First-principles data

- WC-type SZr, -1% biaxial strain in the (10-10) plane: HSE06 (remark: without LO-TO splitting) highest phonon wavenumber at q = 0 (without LO–TO splitting) 344 cm^-1